r²SCAN run on Hf5NbN6 (C2/m), (10-1) surface finished: specific surface energy = 1.61 J m⁻²
r²SCAN run on CaZnSeS (P3m1), (11-21) surface (remark: may be polar) finished: specific surface energy = 0.44 J m⁻²
r²SCAN run on Mg3Ta2O8(101) (I4_1/a) finished: specific surface energy = 1.10 J m⁻²
r²SCAN run on Cu2SiSe2S(100) (Cmc2_1) finished: specific surface energy = 0.17 J m⁻²
GGA-PBEsol run on Co4Be3B (P4/mmm), (201) surface finished: specific surface energy = 3.16 J m⁻²
r²SCAN+rVV10 run on SrRhBi2 (Immm), (101) surface finished: specific surface energy = 0.77 J m⁻²
r²SCAN run on Nb4ZnSi (P4/mcc), (201) surface finished: specific surface energy = 2.51 J m⁻²
r²SCAN+rVV10 run on indium monotelluride (InTe) (Fm-3m), (311) surface plane finished: specific surface energy = 0.44 J m⁻²
r²SCAN run on CaLaZn10(001) (Pmmm) finished: specific surface energy = 1.04 J m⁻²
r²SCAN+rVV10 run on BaSi6N8(110) (Imm2) finished: specific surface energy = 2.07 J m⁻²
r²SCAN+rVV10 run on ordered Sn0.5Si0.5Te(10-2) (Pm) finished: specific surface energy = 0.34 J m⁻²
r²SCAN+rVV10 run on Gd5S7(31-1) (C2/m) finished: specific surface energy = 0.81 J m⁻²
r²SCAN run on CaNb2O(P4O13)(P2O7) (C2/m), (110) surface plane finished: specific surface energy = 0.79 J m⁻²
r²SCAN run on Sr5Bi2O2(101) (P4/mmm) (remark: may be polar) finished: specific surface energy = 0.79 J m⁻²
r²SCAN run on RbAg2AsS4(010) (I222) finished: specific surface energy = 0.17 J m⁻²
r²SCAN+rVV10 run on SbAs3Te6(100) (Cm) finished: specific surface energy = 0.21 J m⁻²
r²SCAN run on Ta5Mn3 (P-4m2), (100) surface finished: specific surface energy = 2.52 J m⁻²
r²SCAN run on lithium hexaboride (LiB6) (Pm-3m), (100) surface plane finished: specific surface energy = 1.20 J m⁻²
r²SCAN run on Sc4NiRh(111) (I422) finished: specific surface energy = 1.50 J m⁻²
r²SCAN+rVV10 run on Ca4ZnSe5 (R3m), (11-20) surface finished: specific surface energy = 0.46 J m⁻²
r²SCAN+rVV10 run on Cs2In7Sb(112) (P-4m2) finished: specific surface energy = 0.49 J m⁻²
r²SCAN run on Cd2Zn2Te3Se(101) (C2) finished: specific surface energy = 0.30 J m⁻²
r²SCAN run on Sc4PtGe3(112) (Pmm2) finished: specific surface energy = 1.27 J m⁻²
r²SCAN+rVV10 run on arsenic pentasulfide (As2S5) (P2_1/c), (10-2) surface plane finished: specific surface energy = 0.14 J m⁻²